Relaxed structures from a DFT study of Hf on Si's site near the interface of HfO2 on Si(001)

They can include metastable forms and reference structures, such as a clean host or a free molecule. Learned potentials proposed many of the starting structures, and made any amorphous part.

A periodic cell (H4Hf40O90Si103, charge -2), relaxed in r2SCAN:
237
Lattice="10.8885 0 0 0 10.8885 0 -0.3885 -0.5417 31.6355" pbc="T T T"
Hf 8.697 7.259 0.116
O 1.199 4.142 0.191
O 1.359 9.273 0.157
Si 5.299 10.58 0.26
Si 2.428 3.056 0.514
Si 0.197 10.408 0.454
Si 7.481 3.094 0.716
Si 2.432 8.161 0.7
Si 5.916 4.926 0.76
Si 0.054 5.144 0.78
Si 6.547 1.194 1.722
Si 1.297 1.265 1.662
Si 9.4 9.318 1.702
Si 9.336 3.932 1.937
Si 4.026 4.044 1.9
Si 6.841 6.714 1.927
Si 3.976 9.44 1.867
Si 1.23 6.7 2.045
Si 8.045 10.761 3.029
Si 10.784 2.516 3.141
Si 2.607 -0.045 3.169
Si 5.27 2.541 3.216
Si 5.351 8.05 3.178
Si 8.085 5.344 3.338
Si 2.675 5.355 3.296
Si 10.712 8.105 3.256
Si 9.379 1.2 4.504
Si 1.241 3.941 4.534
Si 6.718 9.438 4.499
Si 3.936 1.245 4.621
Si 6.672 3.925 4.579
Si 3.997 6.746 4.621
Si 1.242 9.46 4.558
Si 9.441 6.715 4.66
Si 10.735 -0.102 5.918
Si 2.579 2.62 5.948
Si 8.062 2.575 5.909
Si 5.326 5.332 5.942
Si 10.812 5.326 5.938
Si 2.603 8.092 5.934
Si 8.038 8.091 5.927
Si 5.351 10.766 5.906
Si 6.69 1.243 7.295
Si 1.199 1.267 7.285
Si 3.944 3.991 7.311
Si 9.412 3.972 7.263
Si 1.26 6.707 7.309
Si 6.685 6.722 7.283
Si 3.974 9.435 7.284
Si 9.393 9.432 7.31
Si 2.593 -0.086 8.607
Si 5.318 2.618 8.645
Si 10.753 2.637 8.648
Si 8.064 5.362 8.606
Si 5.309 8.062 8.644
Si 8.036 -0.101 8.679
Si 2.607 5.357 8.689
Si 10.754 8.062 8.653
Si 3.92 1.265 10.002
Si 9.398 1.292 10.018
Si 1.216 3.99 10.038
Si 6.695 4.026 9.967
Si 3.975 6.721 10.045
Si 9.396 6.696 10.023
Si 1.248 9.444 9.984
Si 6.642 9.427 10.029
Si -0.094 -0.063 11.33
Si 8.049 2.698 11.338
Si 5.257 -0.086 11.37
Si 2.582 2.62 11.386
Si 5.345 5.341 11.371
Si -0.127 5.361 11.402
Si 7.99 8.029 11.355
Si 2.597 8.098 11.361
Si 6.602 1.385 12.621
Si 9.386 9.447 12.584
Si 3.971 3.981 12.72
Si 1.277 6.723 12.731
Si 1.225 1.275 12.787
Si 9.395 4.015 12.788
Si 6.659 6.679 12.801
Si 3.91 9.443 12.787
Si 8.011 0 13.78
Si -0.17 8.109 13.942
Si 5.296 2.652 14.124
Si 2.68 5.366 14.077
Si 5.25 8.039 14.125
Si 2.568 -0.071 14.187
Si -0.096 2.683 14.153
Si 8.026 5.329 14.197
Si 6.697 9.568 15.138
Si 9.254 1.282 15.274
Si 9.49 6.742 15.397
Si 1.13 9.39 15.424
Si 1.331 4.067 15.507
Si 3.979 1.276 15.566
Si 6.612 3.991 15.599
Si 3.947 6.682 15.621
Si 8.134 8.323 16.412
Si 10.336 10.578 16.539
Si 2.005 7.583 16.628
Si 5.573 -0.037 16.732
Si 0.354 5.846 16.693
Si 7.704 2.26 16.755
Si 2.927 2.95 16.878
Si 5.161 5.18 17.092
O 9.19 9.468 17.203
O 6.664 1.076 17.323
O 7.014 7.635 17.337
O 4.048 3.996 17.59
H 8.415 2.802 17.942
O 10.583 0.427 18.006
H 2.202 8.014 18.032
O 5.019 9.881 17.968
O -0.027 5.419 18.213
O 2.345 2.338 18.288
O 5.737 5.755 18.526
Hf 5.965 8.014 18.997
Hf 9.201 10.256 19.288
Hf 0.969 1.421 19.438
O 7.683 9.018 19.406
O 1.659 10.322 19.543
O 3.898 7.919 19.579
Hf 3.668 10.028 19.698
O 10.549 2.864 19.771
O 8.06 0.925 19.883
O 4.305 1.098 19.919
O 8.57 6.188 19.863
O 5.943 3.046 20.047
Hf 10.102 4.89 19.953
Hf 3.905 3.208 20.172
O 10.08 8.783 20.313
Hf 6.805 4.994 20.44
O 2.451 4.604 20.469
O 8.479 3.809 20.637
O 5.461 9.776 20.641
O 6.494 7.158 20.728
O 10.461 0.411 20.77
Hf 6.22 0.943 20.773
O 4.786 5.106 21.043
O 2.053 2.01 21.055
Hf 3.315 6.662 21.134
Hf 8.347 7.887 21.175
Hf 9.186 2.046 21.364
O 0.318 5.327 21.541
Hf 0.836 9.629 21.473
O 1.495 7.693 21.576
O 2.932 10.113 21.634
O 7.601 9.939 21.89
O 7.294 1.984 22.185
O 3.993 2.948 22.222
Hf 1.647 3.86 22.273
O 4.407 7.703 22.327
O 9.114 6.406 22.441
O -0.251 2.877 22.54
O 6.875 4.995 22.496
O 5.212 0.541 22.64
Hf 3.167 0.928 22.728
Hf 5.666 9.17 22.758
O 2.999 5.486 22.937
O 10.171 8.794 22.87
Hf 0.14 6.818 23.003
O 1.042 -0.173 23.245
Hf 4.983 4.596 23.216
O 7.381 8.01 23.25
O 9.195 0.821 23.408
O 2.01 2.324 23.681
Hf 8.592 9.807 23.718
Hf 7.808 6.058 24.037
Hf 6.763 1.543 24.101
Hf 0.176 1.551 24.082
O 0.833 5.1 24.071
O 1.618 7.786 24.34
O 5.922 3.287 24.379
O 6.644 10.413 24.414
O 3.266 -0.176 24.475
O 5.712 6.043 24.525
O 4.925 8.651 24.745
O 9.916 6.724 24.86
Hf 2.585 6.052 24.98
O 3.647 4.31 25.112
Hf 1.607 9.643 25.249
O 8.527 4.482 25.251
O 0.198 2.932 25.536
O 5.118 1.382 25.611
O 8.793 9.676 25.715
O 0.686 0.481 25.789
O 7.963 1.586 25.782
Hf 10.517 4.894 25.79
O 7.631 7.104 25.859
Hf 4.721 10.325 25.897
Hf 5.656 7.33 26.112
Hf 4.38 3.048 26.41
O 3.643 6.9 26.492
O 1.405 5.74 26.588
Hf 9.388 7.85 26.586
O 0.297 8.809 26.688
O 2.977 9.577 26.758
Hf 7.815 3.332 26.893
O 5.967 4.207 26.905
O 6.149 9.245 27.055
Hf 7.96 -0.095 27.34
O 2.481 2.769 27.338
Hf 0.456 1.895 27.354
O 9.799 3.502 27.387
O 9.879 6.074 27.554
O 4.443 0.371 27.931
O 9.763 0.608 27.878
O 7.061 1.747 28.055
O 6.01 6.75 28.102
Hf 2.442 6.811 28.198
O 8.894 9.005 28.212
O 1.387 0.314 28.53
O 4.709 2.996 28.74
O 3.684 5.333 28.74
Hf -0.123 9.815 28.709
O 7.857 4.38 28.8
Hf 3.046 10.01 28.817
Hf 5.851 4.921 28.897
Hf 10.123 4.716 29.035
O 4.111 8.314 29.016
O 1.525 8.557 28.997
O 0.509 3.059 29.106
O 6.845 -0.427 29.175
Hf 2.49 3.685 29.157
O 1.194 5.468 29.215
Hf 5.577 1.195 29.29
Hf 6.19 8.497 29.261
O 7.569 7.249 30.138
O 4.236 -0.06 30.545
O 10.241 10.228 30.571
O 2.784 2.449 30.698
O 5.455 4.846 30.827
H 7.309 2.267 30.857
O 9.75 5.303 31.076
H 2.671 6.935 31.165
O 5.813 8.886 31.222

A periodic cell (H4Hf40O90Si103, charge -1, net moment 1 μB), relaxed in r2SCAN:
237
Lattice="10.8885 0 0 0 10.8885 0 -0.3885 -0.5417 31.6355" pbc="T T T"
Hf 8.701 7.266 0.089
O 1.198 4.135 0.196
O 1.359 9.275 0.16
Si 5.309 10.58 0.252
Si 0.196 10.408 0.449
Si 2.432 3.053 0.504
Si 7.486 3.094 0.706
Si 2.436 8.161 0.688
Si 5.915 4.925 0.752
Si 0.057 5.143 0.773
Si 6.556 1.194 1.716
Si 1.3 1.264 1.653
Si 9.4 9.319 1.695
Si 9.337 3.931 1.932
Si 4.027 4.042 1.892
Si 6.849 6.711 1.912
Si 3.985 9.436 1.855
Si 1.235 6.701 2.036
Si 8.05 10.757 3.025
Si 10.789 2.518 3.134
Si 2.612 -0.05 3.158
Si 5.275 2.542 3.207
Si 5.364 8.046 3.168
Si 10.715 8.107 3.248
Si 8.084 5.344 3.332
Si 2.675 5.354 3.289
Si 9.383 1.199 4.492
Si 1.244 3.941 4.527
Si 6.72 9.438 4.492
Si 1.246 9.458 4.545
Si 3.939 1.243 4.606
Si 6.673 3.924 4.57
Si 4.003 6.746 4.606
Si 9.444 6.715 4.647
Si 2.583 2.619 5.938
Si 8.062 2.576 5.899
Si 5.33 5.329 5.931
Si 10.814 5.326 5.93
Si 2.604 8.092 5.922
Si 8.04 8.091 5.919
Si 5.352 10.766 5.897
Si 10.741 10.783 5.905
Si 6.691 1.244 7.285
Si 1.203 1.266 7.272
Si 3.947 3.99 7.3
Si 9.412 3.972 7.252
Si 1.261 6.708 7.298
Si 6.686 6.721 7.271
Si 3.974 9.435 7.272
Si 9.396 9.432 7.299
Si 2.594 -0.086 8.601
Si 5.321 2.619 8.64
Si 10.756 2.637 8.638
Si 8.062 5.36 8.598
Si 5.31 8.064 8.634
Si 10.757 8.064 8.646
Si 8.037 -0.102 8.671
Si 2.606 5.356 8.68
Si 3.922 1.265 9.993
Si 9.401 1.292 10.006
Si 1.217 3.989 10.028
Si 6.696 4.025 9.962
Si 3.976 6.721 10.033
Si 9.395 6.696 10.011
Si 1.25 9.445 9.975
Si 6.643 9.426 10.019
Si -0.093 -0.062 11.328
Si 8.052 2.696 11.334
Si 5.259 -0.089 11.367
Si 2.581 2.621 11.383
Si 5.344 5.342 11.369
Si -0.131 5.359 11.397
Si 7.988 8.028 11.352
Si 2.598 8.1 11.356
Si 6.606 1.382 12.617
Si 9.385 9.447 12.578
Si 3.966 3.986 12.717
Si 1.269 6.729 12.72
Si 1.226 1.276 12.785
Si 9.393 4.014 12.786
Si 6.656 6.68 12.8
Si 3.91 9.442 12.783
Si 8.011 -0.002 13.795
Si -0.172 8.112 13.954
Si 5.298 2.656 14.128
Si 2.671 5.372 14.082
Si 5.248 8.041 14.131
Si 2.569 -0.072 14.191
Si -0.098 2.683 14.156
Si 8.023 5.328 14.202
Si 6.698 9.562 15.148
Si 9.258 1.282 15.284
Si 9.483 6.74 15.405
Si 1.136 9.39 15.435
Si 1.326 4.065 15.507
Si 3.979 1.278 15.564
Si 6.612 3.993 15.608
Si 3.941 6.688 15.626
Si 8.128 8.318 16.436
Si 2.001 7.583 16.65
Si 10.336 10.576 16.561
Si 5.569 -0.036 16.743
Si 0.348 5.841 16.709
Si 7.707 2.262 16.771
Si 2.92 2.944 16.883
Si 5.153 5.182 17.105
O 9.189 9.463 17.208
O 6.665 1.075 17.322
O 6.996 7.633 17.341
O 4.038 3.997 17.576
O 10.572 0.428 18.018
H 8.415 2.801 17.959
O 5.008 9.884 17.966
H 2.19 8.003 18.057
O -0.027 5.415 18.223
O 2.327 2.325 18.275
O 5.722 5.756 18.534
Hf 5.958 8.015 19.02
Hf 9.196 10.259 19.307
O 7.683 9.014 19.404
Hf 0.967 1.424 19.456
O 1.654 10.322 19.544
O 3.893 7.92 19.58
Hf 3.662 10.032 19.709
O 10.543 2.864 19.774
O 8.056 0.931 19.887
O 4.307 1.099 19.918
O 8.564 6.182 19.86
O 5.948 3.047 20.048
Hf 10.095 4.888 19.97
Hf 3.913 3.209 20.203
O 10.08 8.78 20.316
O 2.454 4.602 20.475
Hf 6.807 4.989 20.458
O 5.463 9.769 20.635
O 8.48 3.808 20.659
O 6.494 7.156 20.74
O 10.458 0.41 20.779
Hf 6.218 0.938 20.781
O 2.057 2.011 21.061
O 4.788 5.103 21.056
Hf 3.31 6.661 21.142
Hf 8.35 7.887 21.183
Hf 9.181 2.042 21.382
O 0.321 5.328 21.546
Hf 0.834 9.626 21.48
O 1.495 7.692 21.578
O 2.929 10.111 21.637
O 7.609 9.935 21.883
O 7.285 1.98 22.195
O 4.001 2.94 22.238
Hf 1.644 3.863 22.285
O 4.405 7.704 22.329
O 9.113 6.402 22.438
O -0.25 2.879 22.544
O 6.876 4.986 22.509
O 5.207 0.527 22.642
Hf 3.163 0.921 22.743
Hf 5.669 9.166 22.763
O 2.998 5.487 22.94
O 10.17 8.793 22.869
Hf 0.139 6.819 23.008
O 1.043 -0.171 23.247
Hf 4.98 4.597 23.231
O 7.387 8.011 23.252
O 9.198 0.823 23.404
O 2.01 2.325 23.686
Hf 8.593 9.81 23.721
Hf 7.811 6.058 24.043
Hf 6.758 1.542 24.113
Hf 0.175 1.552 24.088
O 0.832 5.101 24.073
O 1.612 7.789 24.341
O 5.909 3.286 24.402
O 6.654 10.412 24.41
O 3.259 -0.176 24.485
O 5.714 6.048 24.525
O 4.926 8.656 24.743
O 9.914 6.725 24.86
Hf 2.583 6.058 24.983
O 3.646 4.319 25.112
O 8.528 4.482 25.252
Hf 1.601 9.642 25.257
O 0.199 2.934 25.538
O 5.121 1.372 25.615
O 8.799 9.678 25.716
O 0.681 0.48 25.792
O 7.967 1.588 25.782
Hf 10.518 4.894 25.791
O 7.631 7.105 25.862
Hf 4.715 10.322 25.905
Hf 5.655 7.332 26.111
Hf 4.39 3.053 26.4
O 3.641 6.908 26.491
O 1.404 5.743 26.59
Hf 9.385 7.85 26.59
O 0.297 8.807 26.697
O 2.972 9.574 26.766
Hf 7.818 3.335 26.895
O 5.971 4.215 26.906
O 6.148 9.246 27.055
Hf 7.962 -0.091 27.34
O 2.486 2.771 27.33
Hf 0.459 1.897 27.355
O 9.801 3.503 27.389
O 9.879 6.075 27.554
O 4.439 0.37 27.933
O 9.763 0.611 27.881
O 7.06 1.751 28.051
O 6.004 6.755 28.096
Hf 2.44 6.816 28.198
O 8.891 9.007 28.214
O 1.386 0.317 28.533
O 4.71 3.001 28.733
O 3.686 5.339 28.736
Hf -0.124 9.816 28.706
O 7.859 4.382 28.803
Hf 3.042 10.012 28.823
Hf 5.854 4.928 28.893
Hf 10.128 4.716 29.031
O 4.112 8.319 29.023
O 1.525 8.56 29.005
O 0.516 3.062 29.106
Hf 2.499 3.688 29.146
O 6.843 -0.421 29.173
O 1.197 5.471 29.216
Hf 5.575 1.199 29.282
Hf 6.187 8.502 29.25
O 7.559 7.238 30.116
O 4.24 -0.056 30.55
O 10.238 10.23 30.571
O 2.79 2.451 30.692
O 5.444 4.841 30.823
H 7.326 2.269 30.853
O 9.755 5.306 31.077
H 2.672 6.933 31.154
O 5.83 8.888 31.223

A periodic cell (H4Hf40O90Si103), relaxed in r2SCAN:
237
Lattice="10.8885 0 0 0 10.8885 0 -0.3885 -0.5417 31.6355" pbc="T T T"
Hf 8.641 7.297 0.087
O 1.168 4.138 0.201
O 1.373 9.264 0.154
Si 5.322 10.576 0.237
Si 0.221 10.408 0.426
Si 2.409 3.059 0.49
Si 7.504 3.07 0.702
Si 5.918 4.889 0.738
Si 2.449 8.149 0.677
Si 0.038 5.156 0.781
Si 1.305 1.26 1.647
Si 6.565 1.18 1.712
Si 9.442 9.323 1.703
Si 3.997 9.429 1.841
Si 9.339 3.918 1.949
Si 4.024 4.025 1.879
Si 6.821 6.66 1.947
Si 1.249 6.695 2.037
Si 8.055 10.737 3.022
Si 10.8 2.511 3.141
Si 5.283 2.533 3.201
Si 5.37 8.047 3.174
Si 2.621 10.829 3.151
Si 2.683 5.343 3.288
Si 10.731 8.095 3.26
Si 8.095 5.328 3.362
Si 9.395 1.181 4.485
Si 1.256 3.932 4.531
Si 6.733 9.426 4.498
Si 1.26 9.454 4.546
Si 3.946 1.234 4.599
Si 6.673 3.907 4.577
Si 4.014 6.732 4.602
Si 9.456 6.707 4.658
Si 2.594 2.608 5.939
Si 8.067 2.559 5.897
Si -0.062 5.314 5.936
Si 5.339 5.317 5.936
Si 2.615 8.084 5.919
Si 8.05 8.082 5.93
Si 5.358 10.761 5.895
Si 10.753 10.771 5.907
Si 9.42 3.958 7.25
Si 6.698 1.232 7.288
Si 1.213 1.257 7.274
Si 3.956 3.979 7.304
Si 1.273 6.699 7.3
Si 6.693 6.711 7.275
Si 3.983 9.427 7.27
Si 9.406 9.425 7.304
Si 2.602 -0.097 8.603
Si 5.332 2.61 8.645
Si 10.765 2.628 8.641
Si 8.07 5.346 8.598
Si 5.318 8.057 8.637
Si 10.77 8.056 8.648
Si 8.045 -0.111 8.677
Si 2.614 5.346 8.685
Si 3.93 1.256 9.995
Si 9.409 1.285 10.008
Si 1.224 3.98 10.03
Si 6.704 4.016 9.966
Si 3.983 6.714 10.034
Si 9.403 6.686 10.007
Si 1.259 9.438 9.978
Si 6.65 9.417 10.022
Si -0.085 -0.069 11.332
Si 8.06 2.689 11.34
Si 5.267 -0.098 11.371
Si 2.588 2.614 11.386
Si 5.351 5.336 11.372
Si -0.125 5.351 11.4
Si 7.995 8.018 11.355
Si 2.606 8.093 11.36
Si 6.612 1.375 12.62
Si 9.391 9.44 12.579
Si 3.971 3.981 12.719
Si 1.273 6.724 12.722
Si 1.233 1.27 12.788
Si 9.398 4.008 12.79
Si 6.663 6.673 12.803
Si 3.916 9.435 12.787
Si 8.016 -0.01 13.799
Si -0.166 8.107 13.961
Si 5.304 2.652 14.132
Si 2.675 5.367 14.086
Si 5.255 8.035 14.135
Si 2.576 -0.077 14.196
Si -0.092 2.676 14.16
Si 8.029 5.321 14.207
Si 6.703 9.556 15.153
Si 9.264 1.276 15.285
Si 9.486 6.736 15.411
Si 1.143 9.386 15.441
Si 1.328 4.06 15.509
Si 3.984 1.276 15.567
Si 6.617 3.988 15.613
Si 3.945 6.684 15.628
Si 8.132 8.314 16.445
Si 10.341 10.572 16.566
Si 5.572 -0.039 16.747
Si 0.352 5.837 16.713
Si 2.007 7.578 16.656
Si 7.714 2.257 16.776
Si 2.922 2.941 16.887
Si 5.155 5.18 17.108
O 9.194 9.459 17.21
O 6.672 1.069 17.322
O 6.994 7.632 17.345
O 4.039 3.996 17.573
O 10.571 0.432 18.018
H 8.427 2.794 17.961
O 5.006 9.885 17.966
H 2.195 7.995 18.062
O -0.023 5.415 18.226
O 2.328 2.324 18.277
O 5.722 5.756 18.535
Hf 5.953 8.02 19.023
Hf 9.195 10.264 19.309
O 7.679 9.022 19.404
Hf 0.964 1.428 19.46
O 1.648 10.324 19.544
O 3.888 7.922 19.579
Hf 3.655 10.034 19.711
O 10.541 2.869 19.775
O 8.056 0.937 19.885
O 4.306 1.099 19.919
O 8.563 6.189 19.858
O 5.945 3.051 20.043
Hf 10.094 4.892 19.973
Hf 3.912 3.21 20.205
O 10.077 8.784 20.315
O 2.45 4.602 20.476
Hf 6.803 4.992 20.454
O 5.457 9.767 20.635
O 8.478 3.815 20.657
O 6.491 7.159 20.739
O 10.454 0.415 20.781
Hf 6.217 0.935 20.778
O 2.055 2.013 21.064
O 4.784 5.105 21.056
Hf 3.304 6.662 21.141
Hf 8.348 7.888 21.178
Hf 9.176 2.048 21.381
O 0.319 5.333 21.549
Hf 0.829 9.63 21.48
O 1.49 7.697 21.581
O 2.923 10.116 21.638
O 7.595 9.95 21.884
O 7.277 1.989 22.188
O 4.001 2.942 22.24
Hf 1.64 3.866 22.285
O 4.4 7.706 22.327
O 9.109 6.406 22.436
O -0.253 2.884 22.544
O 6.872 4.992 22.507
O 5.204 0.531 22.642
Hf 3.16 0.928 22.74
Hf 5.661 9.168 22.759
O 2.995 5.491 22.941
O 10.161 8.798 22.867
Hf 0.135 6.826 23.007
Hf 4.978 4.6 23.227
O 7.381 8.018 23.248
O 1.033 -0.172 23.253
O 9.188 0.833 23.403
O 2.005 2.327 23.689
Hf 8.586 9.817 23.714
Hf 7.803 6.067 24.035
Hf 6.747 1.547 24.1
Hf 0.168 1.557 24.086
O 0.83 5.109 24.077
O 1.608 7.793 24.346
O 5.918 3.297 24.405
O 6.64 10.416 24.421
O 3.253 -0.18 24.479
O 5.704 6.052 24.523
O 4.917 8.652 24.742
O 9.908 6.734 24.859
Hf 2.579 6.063 24.982
O 3.638 4.318 25.108
O 8.523 4.493 25.246
Hf 1.595 9.651 25.248
O 0.185 2.941 25.537
O 5.101 1.381 25.596
O 8.794 9.689 25.711
O 0.678 0.489 25.796
O 7.957 1.596 25.777
Hf 10.511 4.905 25.787
O 7.621 7.112 25.859
Hf 4.714 10.327 25.89
Hf 5.644 7.332 26.106
Hf 4.375 3.053 26.393
O 3.637 6.9 26.503
O 1.398 5.748 26.595
Hf 9.372 7.86 26.58
O 0.29 8.816 26.701
O 2.97 9.576 26.761
Hf 7.806 3.345 26.872
O 5.955 4.222 26.901
O 6.136 9.25 27.058
Hf 7.957 -0.076 27.328
O 2.47 2.787 27.33
Hf 0.447 1.909 27.35
O 9.784 3.516 27.386
O 9.867 6.086 27.553
O 4.428 0.39 27.919
O 9.754 0.624 27.878
O 7.048 1.771 28.044
O 6.008 6.763 28.104
Hf 2.416 6.82 28.196
O 8.882 9.022 28.203
O 1.379 0.328 28.53
O 4.694 3.019 28.742
Hf -0.128 9.822 28.679
O 7.85 4.403 28.804
O 3.669 5.36 28.776
Hf 3.035 10.022 28.803
Hf 5.835 4.93 28.874
Hf 10.089 4.728 29.024
O 4.116 8.341 29.032
O 1.524 8.569 29.003
O 0.491 3.077 29.106
Hf 2.471 3.705 29.139
O 6.836 -0.403 29.165
O 1.168 5.485 29.223
Hf 6.177 8.525 29.224
Hf 5.565 1.212 29.265
O 7.6 7.301 30.103
O 4.253 -0.049 30.55
O 10.238 10.215 30.56
O 2.767 2.463 30.684
O 5.522 4.869 30.83
H 7.368 2.264 30.855
O 9.705 5.345 31.114
H 2.681 6.913 31.148
O 5.855 8.884 31.227

A periodic cell (H4Hf40O90Si103, charge +1, net moment 1 μB), relaxed in r2SCAN:
237
Lattice="10.8885 0 0 0 10.8885 0 -0.3885 -0.5417 31.6355" pbc="T T T"
Hf 7.4 7.733 0.101
O 1.32 9.237 0.166
O 1.116 4.05 0.262
Si 5.303 10.558 0.326
Si 0.103 10.315 0.416
Si 2.33 2.962 0.495
Si 7.514 3.097 0.694
Si 10.842 5.133 0.673
Si 2.388 8.114 0.681
Si 5.952 4.947 0.764
Si 1.208 1.179 1.674
Si 6.578 1.19 1.719
Si 9.28 9.184 1.675
Si 3.98 4.026 1.816
Si 3.93 9.395 1.872
Si 9.325 3.923 1.97
Si 1.166 6.645 1.986
Si 6.627 6.421 2.433
Si 8.051 10.719 3.036
Si 10.757 2.489 3.158
Si 5.257 2.551 3.172
Si 2.633 5.336 3.247
Si 10.667 8.05 3.228
Si 2.561 10.805 3.177
Si 5.274 8.086 3.315
Si 8.183 5.221 3.55
Si 9.362 1.169 4.515
Si 1.229 3.92 4.526
Si 1.188 9.417 4.543
Si 6.713 9.463 4.549
Si 3.91 1.244 4.583
Si 6.621 3.852 4.648
Si 3.914 6.688 4.656
Si 9.471 6.726 4.741
Si 8.036 2.518 5.948
Si 2.566 2.607 5.943
Si 5.314 10.783 5.917
Si 10.72 10.754 5.924
Si -0.06 5.297 5.975
Si 5.295 5.305 5.969
Si 2.538 8.073 5.951
Si 8.018 8.088 5.967
Si 1.186 1.249 7.278
Si 6.656 1.218 7.337
Si 9.392 3.948 7.267
Si 3.918 3.964 7.333
Si 6.658 6.707 7.293
Si 3.937 9.425 7.273
Si 9.378 9.424 7.338
Si 1.242 6.683 7.354
Si 2.571 -0.099 8.616
Si 8.043 5.343 8.611
Si 5.281 8.059 8.645
Si 8.016 -0.12 8.711
Si 5.3 2.609 8.677
Si 10.741 2.618 8.652
Si 2.594 5.337 8.72
Si 10.736 8.05 8.681
Si 3.898 1.25 10.014
Si 9.385 1.284 10.026
Si 1.194 3.971 10.049
Si 6.68 4.018 9.983
Si 9.369 6.679 10.028
Si 1.234 9.437 9.995
Si 6.616 9.408 10.04
Si 3.962 6.715 10.053
Si -0.108 -0.069 11.346
Si 5.24 -0.1 11.386
Si 2.561 2.61 11.403
Si 8.039 2.693 11.352
Si 5.332 5.34 11.387
Si 10.738 5.348 11.414
Si 7.965 8.015 11.371
Si 2.583 8.095 11.374
Si 6.589 1.378 12.625
Si 9.367 9.44 12.586
Si 3.949 3.983 12.725
Si 1.251 6.724 12.729
Si 1.209 1.268 12.803
Si 9.377 4.009 12.803
Si 6.639 6.673 12.821
Si 3.894 9.435 12.801
Si 7.998 -0.002 13.8
Si 10.703 8.11 13.965
Si 5.284 2.657 14.135
Si 2.658 5.371 14.092
Si 5.235 8.04 14.148
Si 2.557 -0.074 14.207
Si -0.111 2.679 14.169
Si 8.011 5.325 14.217
Si 6.688 9.564 15.153
Si 9.244 1.282 15.289
Si 9.47 6.739 15.414
Si 1.125 9.388 15.445
Si 1.314 4.063 15.512
Si 3.967 1.282 15.572
Si 6.6 3.99 15.614
Si 3.924 6.689 15.636
Si 8.12 8.323 16.439
Si 10.326 10.578 16.562
Si 5.562 -0.027 16.744
Si 0.337 5.841 16.708
Si 1.986 7.582 16.662
Si 7.699 2.265 16.781
Si 2.911 2.951 16.89
Si 5.145 5.186 17.104
O 9.179 9.468 17.207
O 6.657 1.079 17.333
O 6.976 7.633 17.326
O 4.033 3.999 17.593
O 10.556 0.443 18.015
H 8.413 2.809 17.962
O 4.995 9.894 17.962
H 2.16 7.998 18.071
O -0.03 5.41 18.22
O 2.33 2.347 18.296
O 5.719 5.764 18.528
Hf 5.948 8.03 19.003
Hf 9.175 10.277 19.302
Hf 0.948 1.43 19.449
O 7.672 9.024 19.38
O 1.643 10.336 19.534
O 3.884 7.945 19.555
Hf 3.648 10.046 19.695
O 10.532 2.873 19.782
O 8.551 6.192 19.828
O 8.046 0.958 19.885
O 4.279 1.117 19.914
O 5.928 3.061 20.023
Hf 10.082 4.896 19.96
Hf 3.884 3.227 20.134
O 10.077 8.794 20.287
O 2.435 4.613 20.443
Hf 6.8 5.008 20.424
O 8.465 3.821 20.645
O 5.458 9.797 20.62
O 6.488 7.175 20.728
O 10.445 0.422 20.781
Hf 6.201 0.99 20.755
O 4.772 5.125 21.014
O 2.034 2.018 21.059
Hf 3.284 6.682 21.101
Hf 8.354 7.894 21.153
Hf 9.176 2.06 21.378
O 0.318 5.325 21.533
O 1.476 7.704 21.547
Hf 0.816 9.637 21.467
O 2.91 10.122 21.63
O 7.632 9.928 21.848
O 7.272 2.01 22.184
O 3.975 2.972 22.194
Hf 1.644 3.869 22.262
O 4.4 7.711 22.297
O 9.11 6.39 22.403
O 6.86 4.989 22.484
O 5.204 0.553 22.621
O -0.251 2.89 22.558
Hf 3.168 0.942 22.699
Hf 5.681 9.168 22.697
O 10.157 8.78 22.833
O 2.96 5.541 22.884
Hf 0.13 6.818 22.973
Hf 4.942 4.628 23.143
O 7.382 8.005 23.223
O 1.009 -0.176 23.267
O 9.181 0.851 23.41
O 2.022 2.323 23.687
Hf 8.601 9.819 23.686
Hf 7.818 6.063 24.004
Hf 6.775 1.54 24.094
Hf 0.181 1.57 24.095
O 0.822 5.114 24.071
O 1.593 7.82 24.319
O 5.816 3.273 24.382
O 6.668 10.413 24.356
O 3.256 -0.153 24.471
O 5.718 6.014 24.507
O 4.919 8.663 24.707
O 9.904 6.715 24.831
O 3.594 4.367 24.945
Hf 2.539 6.104 24.949
Hf 1.602 9.675 25.234
O 8.49 4.486 25.269
O 5.176 1.329 25.583
O 0.253 2.952 25.573
O 8.822 9.709 25.686
O 0.706 0.502 25.805
O 7.969 1.602 25.786
Hf 10.501 4.895 25.793
O 7.628 7.14 25.813
Hf 4.715 10.32 25.86
Hf 5.641 7.306 26.023
Hf 4.374 3.07 26.128
O 3.642 6.881 26.484
Hf 9.388 7.858 26.545
O 1.405 5.743 26.586
O 0.31 8.816 26.694
O 3 9.601 26.763
Hf 7.787 3.346 26.909
O 5.817 4.083 27.029
O 6.176 9.265 27.015
Hf 8 -0.06 27.315
Hf 0.455 1.9 27.376
O 2.704 2.818 27.384
O 9.765 3.47 27.405
O 9.882 6.09 27.526
O 9.795 0.616 27.88
O 4.46 0.451 27.976
O 6.015 6.728 27.995
O 7.078 1.743 28.068
Hf 2.447 6.784 28.197
O 8.894 9.023 28.162
O 1.399 0.308 28.536
Hf -0.099 9.785 28.672
O 7.818 4.412 28.755
Hf 3.072 10.038 28.796
O 3.741 5.373 28.877
Hf 10.161 4.74 29.032
Hf 5.881 4.944 28.962
O 4.202 8.369 29.026
O 1.584 8.549 28.989
Hf 6.223 8.537 29.001
O 0.59 3.089 29.055
O 6.901 -0.439 29.209
Hf 2.572 3.674 29.2
O 1.245 5.466 29.221
Hf 5.635 1.21 29.337
O 4.924 3.112 29.429
O 7.591 7.331 29.983
O 10.203 10.166 30.538
O 4.328 -0.146 30.589
O 2.656 2.311 30.684
H 7.473 2.308 30.874
O 9.721 5.125 30.96
O 5.861 5.421 31.066
H 2.671 6.922 31.155
O 5.856 8.744 31.363
